Computed values

DFT-r2SCAN run on PtSbAs(110) (space group P213) finished: specific surface energy = 1.26 J m⁻²
AMSET without the carriers' screening of phonons (r2SCAN's bands fitted to HSE06's, with spin-orbit coupling) run on SnGeTeSe (space group Pmn21), temperature: 900, bands: hse06, carriers: holes, doping: 19 finished: ratio of POP to total scattering rate for holes in the pristine crystal at T = 900 K = 88 %, polar optical phonon scattering rate of holes in the pure crystal at 900 K = 110.5 per ps, σ (p = 10¹⁹ cm⁻³, 900 K, AMSET) = 47 S/cm, S (AMSET, p = 10¹⁹ cm⁻³, T = 900 K) = 379 μV K⁻¹
DFT-HSE06 run on AgPbF3 (space group Pnma), carriers: both finished: effective mass m* of electrons along the axis of smallest mass from the HSE06 hybrid functional = 0.61 m_0, HSE06 electron effective mass along the heaviest direction = 0.87 m_0, m*_DOS,e (HSE06) = 0.71 m_0, assured electron DOS mass mde calculated with the HSE06 hybrid functional = 0.71 m_0, n-type Fermi surface complexity factor Nv*K* from HSE06 = 1, assured Fermi surface complexity factor for electrons from HSE06 = 1
r2SCAN+rVV10 run on NaLiCa4Sb2O2 (space group I4/mmm) finished: ρ_calc = 3.83 g/cm^3, energy relative to the most stable decomposition products = 40 meV/atom, cohesive energy per atom = 4.19 eV/atom
DFT-r2SCAN run on Sc2B2S(11-22) (space group P-6m2) finished: vacuum work function = 3.21 eV
r2SCAN+U run on SmMoO3 (space group R-3) finished: incompressibility = 157 GPa
DFT-HSE06 run on V3SbO10 (space group Pc) finished: theoretical direct band gap = 2.95 eV
DFT-HSE06 run on Ag3AsSe4 (space group I-42m) finished: theoretical direct band gap = 0.62 eV, theoretical band-gap energy (incl. SOC) = 0.53 eV
DFT-r2SCAN run on Cu2BeSiSe4 (space group Pmn21) finished: formation enthalpy = -0.49 eV/atom
OFR2 run on VCr (space group Fd-3m) finished: net spin moment = 0.00 μB/atom
DFT-r2SCAN run on Zn2Al2SbAsTe2 (space group P21) finished: ρ_calc = 4.85 g/cm^3, energy relative to the most stable decomposition products = 29 meV/atom, cohesive energy per atom = 2.99 eV/atom
DFT-r2SCAN run on AgB3O5 (space group Pna21) finished: volume per atom = 10.1 Å³ per atom